{"formula": "LuInO₃", "sg": "R3c, #161", "case": "with the lattice vectors of LuBiO₃", "xc": "MACE-MPA-0 (machine-learned potential)", "shear modulus (Hill average) [GPa]": 47.08, "Young's modulus (Hill average) [GPa]": 116.0, "elastic constant C11 [GPa]": 150.7, "elastic constant C12 [GPa]": 54.65, "elastic constant C13 [GPa]": 25.47, "elastic constant C33 [GPa]": 140.1}
{"formula": "Nb₄HgAlC₂", "sg": "P6̄m2, #187", "xc": "PET-OMat-S (machine-learned potential)", "shear modulus (Hill average) [GPa]": 87.91, "Young's modulus (Hill average) [GPa]": 222.2, "elastic constant C11 [GPa]": 271.9, "elastic constant C12 [GPa]": 85.28, "elastic constant C13 [GPa]": 108.9, "elastic constant C33 [GPa]": 263.1}
{"formula": "MoRu₂Zn", "sg": "Fm3̄m, #225", "xc": "MACE-MPA-0 (machine-learned potential)", "shear modulus (Hill average) [GPa]": 84.88, "Young's modulus (Hill average) [GPa]": 229.4, "elastic constant C11 [GPa]": 317.7, "elastic constant C12 [GPa]": 227.5, "elastic constant C44 [GPa]": 129.5, "Poisson's ratio (Hill average)": 0.351}
{"formula": "NiRhF₆", "sg": "P312, #149", "xc": "PET-OMat-S (machine-learned potential)", "shear modulus (Hill average) [GPa]": 35.15, "Young's modulus (Hill average) [GPa]": 89.63, "elastic constant C11 [GPa]": 99.51, "elastic constant C12 [GPa]": 41.77, "elastic constant C13 [GPa]": 50.28, "elastic constant C33 [GPa]": 117.6}
{"formula": "MoZn₆", "sg": "Fm3̄m, #225", "xc": "PET-OMat-S (machine-learned potential)", "shear modulus (Hill average) [GPa]": 53.48, "Young's modulus (Hill average) [GPa]": 133.9, "elastic constant C11 [GPa]": 140.5, "elastic constant C12 [GPa]": 64.37, "elastic constant C44 [GPa]": 67.15, "Poisson's ratio (Hill average)": 0.251}
{"formula": "ordered Cd₀.₆Zn₀.₄Se₀.₄Te₀.₆", "sg": "Imm2, #44", "xc": "PET-OMat-S (machine-learned potential)", "shear modulus (Hill average) [GPa]": 16.95, "Young's modulus (Hill average) [GPa]": 44.69, "Poisson's ratio (Hill average)": 0.318, "longitudinal speed of sound in a polycrystal [km/s]": 3.422, "transverse speed of sound in a polycrystal [km/s]": 1.767, "elastic Debye temperature [K]": 187.8}
{"formula": "Mg₄PdAu₂", "sg": "R3̄m, #166", "xc": "PET-OMat-S (machine-learned potential)", "shear modulus (Hill average) [GPa]": 29.69, "Young's modulus (Hill average) [GPa]": 77.72, "elastic constant C11 [GPa]": 109.0, "elastic constant C12 [GPa]": 54.64, "elastic constant C13 [GPa]": 43.83, "elastic constant C33 [GPa]": 108.2}
{"formula": "Co₅PtAl₆", "sg": "Cmmm, #65", "xc": "PET-OMat-S (machine-learned potential)", "shear modulus (Hill average) [GPa]": 63.62, "Young's modulus (Hill average) [GPa]": 169.7, "Poisson's ratio (Hill average)": 0.334, "longitudinal speed of sound in a polycrystal [km/s]": 5.865, "transverse speed of sound in a polycrystal [km/s]": 2.930, "elastic Debye temperature [K]": 425.5}
{"formula": "Ru₂CuAl", "sg": "P2/m, #10", "xc": "MACE-MPA-0 (machine-learned potential)", "shear modulus (Hill average) [GPa]": 74.52, "Young's modulus (Hill average) [GPa]": 199.0, "Poisson's ratio (Hill average)": 0.335, "longitudinal speed of sound in a polycrystal [km/s]": 5.800, "transverse speed of sound in a polycrystal [km/s]": 2.886, "elastic Debye temperature [K]": 404.1}
{"formula": "Ca₄Ag₃Ge", "sg": "R3̄m, #166", "xc": "SevenNet-l3i5 (machine-learned potential)", "shear modulus (Hill average) [GPa]": 18.80, "Young's modulus (Hill average) [GPa]": 48.56, "elastic constant C11 [GPa]": 65.06, "elastic constant C12 [GPa]": 27.62, "elastic constant C13 [GPa]": 23.60, "elastic constant C33 [GPa]": 70.02}
{"formula": "CaSn₂S₃", "sg": "P3̄m1, #164", "xc": "DFT-LDA", "shear modulus (Hill average) [GPa]": 35.71, "Young's modulus (Hill average) [GPa]": 90.83, "elastic constant C11 [GPa]": 109.0, "elastic constant C12 [GPa]": 35.59, "elastic constant C13 [GPa]": 51.91}
{"formula": "Ca₄ZnPb₂", "sg": "R3̄m, #166", "xc": "PET-MAD-S 1.6 (machine-learned potential)", "shear modulus (Hill average) [GPa]": 24.41, "Young's modulus (Hill average) [GPa]": 58.37, "elastic constant C11 [GPa]": 65.11, "elastic constant C12 [GPa]": 15.99, "elastic constant C13 [GPa]": 14.66, "elastic constant C33 [GPa]": 66.80}
{"formula": "CaCdOS", "sg": "P63mc", "xc": "MACE-MPA-0 (machine-learned potential)", "shear modulus (Hill average) [GPa]": 30.14, "Young's modulus (Hill average) [GPa]": 78.74, "elastic constant C11 [GPa]": 108.3, "elastic constant C12 [GPa]": 48.18, "elastic constant C13 [GPa]": 44.43, "elastic constant C33 [GPa]": 118.7}
{"formula": "OsGa₂", "sg": "Fddd, #70", "xc": "DFT (PBEsol)", "shear modulus (Hill average) [GPa]": 104.6, "Young's modulus (Hill average) [GPa]": 268.1, "Poisson's ratio (Hill average)": 0.281, "longitudinal speed of sound in a polycrystal [km/s]": 5.139, "transverse speed of sound in a polycrystal [km/s]": 2.836}
{"formula": "HfPtSi", "sg": "P6̄2m, #189", "xc": "DFT (PBEsol)", "shear modulus (Hill average) [GPa]": 90.96, "Young's modulus (Hill average) [GPa]": 237.8, "elastic constant C11 [GPa]": 318.6, "elastic constant C12 [GPa]": 154.7, "elastic constant C13 [GPa]": 148.4, "elastic constant C33 [GPa]": 310.0}
{"formula": "La₃ZrIr₂Rh₂", "sg": "P4mm, #99", "xc": "PET-OMAD-S (machine-learned potential)", "shear modulus (Hill average) [GPa]": 7.21, "Young's modulus (Hill average) [GPa]": 21.18, "elastic constant C11 [GPa]": 111.3, "elastic constant C12 [GPa]": 110.3, "elastic constant C13 [GPa]": 99.50, "elastic constant C33 [GPa]": 177.7}
{"formula": "Rb₃Cs₃Cd₆AsP₅", "sg": "P31m, #157", "xc": "PET-OMat-S (machine-learned potential)", "shear modulus (Hill average) [GPa]": 16.64, "Young's modulus (Hill average) [GPa]": 40.61, "elastic constant C11 [GPa]": 67.37, "elastic constant C12 [GPa]": 20.55, "elastic constant C13 [GPa]": 6.43, "elastic constant C33 [GPa]": 33.62}
{"formula": "Pb₅CdSeTe₅", "sg": "P3m1, #156", "xc": "GFN1-xTB (tight binding)", "shear modulus (Hill average) [GPa]": 24.43, "Young's modulus (Hill average) [GPa]": 66.32, "elastic constant C11 [GPa]": 109.9, "elastic constant C12 [GPa]": 54.49, "elastic constant C13 [GPa]": 68.04, "elastic constant C33 [GPa]": 96.99}
{"formula": "ordered Ga₀.₅Al₀.₅As", "sg": "C2/m, #12", "case": "with the lattice vectors of GaAlP₂", "xc": "DFT (PBEsol)", "shear modulus (Hill average) [GPa]": 33.57, "Young's modulus (Hill average) [GPa]": 91.34, "Poisson's ratio (Hill average)": 0.360, "longitudinal speed of sound in a polycrystal [km/s]": 5.561, "transverse speed of sound in a polycrystal [km/s]": 2.597, "elastic Debye temperature [K]": 317.7}
{"formula": "γ-magnesium dihydride", "sg": "Pbcn, #60", "xc": "PET-OMat-S (machine-learned potential)", "shear modulus (Hill average) [GPa]": 29.99, "Young's modulus (Hill average) [GPa]": 74.14, "Poisson's ratio (Hill average)": 0.236, "longitudinal speed of sound in a polycrystal [km/s]": 7.731, "transverse speed of sound in a polycrystal [km/s]": 4.545, "elastic Debye temperature [K]": 695.4}
{"formula": "Ti₂Ta₂Nb₂C₃", "sg": "C2/m, #12", "xc": "MACE-MPA-0 (machine-learned potential)", "shear modulus (Hill average) [GPa]": 78.85, "Young's modulus (Hill average) [GPa]": 210.7, "Poisson's ratio (Hill average)": 0.336, "longitudinal speed of sound in a polycrystal [km/s]": 5.917, "transverse speed of sound in a polycrystal [km/s]": 2.941, "elastic Debye temperature [K]": 410.1}
{"formula": "ordered Cd₂Se₀.₅S₀.₅Po", "sg": "Ama2, #40", "xc": "DFT (PBEsol)", "shear modulus (Hill average) [GPa]": 12.44, "Young's modulus (Hill average) [GPa]": 34.11, "highest zone-centre vibration of the computed cell [cm⁻¹]": 263.3, "energy relative to the I-4 order [meV/atom]": 10.42, "Poisson's ratio (Hill average)": 0.371, "longitudinal speed of sound in a polycrystal [km/s]": 3.066}
{"formula": "FePd₆Au", "sg": "P4/mmm, #123", "xc": "EAM (force field)", "shear modulus (Hill average) [GPa]": 48.65, "Young's modulus (Hill average) [GPa]": 134.4, "elastic constant C11 [GPa]": 228.6, "elastic constant C12 [GPa]": 170.7, "elastic constant C13 [GPa]": 170.4, "elastic constant C33 [GPa]": 220.4}
{"formula": "HgZn₂S₂Se", "sg": "P3m1, #156", "xc": "DFT (PBEsol)", "shear modulus (Hill average) [GPa]": 23.30, "Young's modulus (Hill average) [GPa]": 62.44, "elastic constant C11 [GPa]": 96.84, "elastic constant C12 [GPa]": 44.28, "elastic constant C13 [GPa]": 45.33, "elastic constant C33 [GPa]": 126.4}
{"formula": "Cu₂CdPbS₃Te", "sg": "Cm, #8", "xc": "PET-OMat-S (machine-learned potential)", "shear modulus (Hill average) [GPa]": 17.51, "Young's modulus (Hill average) [GPa]": 47.31, "Poisson's ratio (Hill average)": 0.351, "longitudinal speed of sound in a polycrystal [km/s]": 3.677, "transverse speed of sound in a polycrystal [km/s]": 1.762, "elastic Debye temperature [K]": 202.6}
{"formula": "Pt₃CuAl₄", "sg": "Pmmm, #47", "xc": "PET-OMat-S (machine-learned potential)", "shear modulus (Hill average) [GPa]": 44.42, "Young's modulus (Hill average) [GPa]": 122.1, "Poisson's ratio (Hill average)": 0.375, "longitudinal speed of sound in a polycrystal [km/s]": 4.507, "transverse speed of sound in a polycrystal [km/s]": 2.018, "elastic Debye temperature [K]": 278.6}
{"formula": "Pd₂CdAuZn", "sg": "Cmcm, #63", "xc": "PET-OMat-S (machine-learned potential)", "shear modulus (Hill average) [GPa]": 33.71, "Young's modulus (Hill average) [GPa]": 92.14, "Poisson's ratio (Hill average)": 0.367, "longitudinal speed of sound in a polycrystal [km/s]": 3.682, "transverse speed of sound in a polycrystal [km/s]": 1.689, "elastic Debye temperature [K]": 222.5}
{"formula": "Ti₇Mo₆", "sg": "R3̄m, #166", "xc": "SevenNet-l3i5 (machine-learned potential)", "shear modulus (Hill average) [GPa]": 28.69, "Young's modulus (Hill average) [GPa]": 81.47, "elastic constant C11 [GPa]": 229.7, "elastic constant C12 [GPa]": 159.7, "elastic constant C13 [GPa]": 138.7, "elastic constant C33 [GPa]": 200.7}
{"formula": "AlPd6Te", "sg": "P4/mmm", "case": "on the lattice of ScPd6Te", "xc": "PET-OMat-S (machine-learned potential)", "shear modulus (Hill average) [GPa]": 24.52, "Young's modulus (Hill average) [GPa]": 69.00, "elastic constant C11 [GPa]": 142.3, "elastic constant C12 [GPa]": 116.3, "elastic constant C13 [GPa]": 110.2, "elastic constant C33 [GPa]": 153.2}
{"formula": "C₇H₇IO₄", "sg": "P1̄, #2", "xc": "rVV10", "shear modulus (Hill average) [GPa]": 4.35, "Young's modulus (Hill average) [GPa]": 11.79, "Poisson's ratio (Hill average)": 0.356}
{"formula": "CaTiIrAl", "sg": "F4̄3m, #216", "xc": "DFT-LDA", "shear modulus (Hill average) [GPa]": 55.84, "Young's modulus (Hill average) [GPa]": 148.0, "elastic constant C11 [GPa]": 207.9, "elastic constant C12 [GPa]": 108.0, "elastic constant C44 [GPa]": 60.15}
{"formula": "CrMn2Ni", "sg": "Fm-3m", "xc": "PET-OMat-S (machine-learned potential)", "remark": "doubtful: the cell is unstable against strain in DFT", "shear modulus (Hill average) [GPa]": 47.97, "Young's modulus (Hill average) [GPa]": 128.9, "elastic constant C11 [GPa]": 159.2, "elastic constant C12 [GPa]": 126.4, "elastic constant C44 [GPa]": 94.60, "Poisson's ratio (Hill average)": 0.344}